Computed values

GaMn$_2$Ge (112) surface (I4/mmm); r²SCAN; work function 4.39 eV
Si$_{17}$As$_{12}$ (F$\bar{4}$3m); HSE; volume 26.4 Å³/atom
ThAl$_2$YO$_5$N (Pmc2$_1$); r²SCAN; bulk modulus 209 GPa
LiMn2Pd3 (I41/amd); r²SCAN; energy of formation -0.42 eV/atom
NiIn2Sn3 (I4cm), no spin; r2SCAN+rVV10; density 7.36 g/cm³; cohesive energy 3.39 eV/atom; states at Fermi level 0.368 per eV per atom
NiSn (P63/mmc); r²SCAN; calculated band gap 0.00 eV
Mg5CrAs4 (P21/c); r2SCAN+rVV10; density 3.82 g/cm³; energy above competing phases 103 meV/atom; cohesive energy 3.11 eV/atom
Nb$_2$CrAl$_2$Li$_5$O$_{10}$ (R$\bar{3}$m); r²SCAN; gain of a spin spiral over the lowest collinear order 1.2 meV per magnetic atom; twist of the spin spiral 419 ° per nm; period of the spin spiral 9 Å; angle from collinear of the spiral's nearest spins that turn 60 °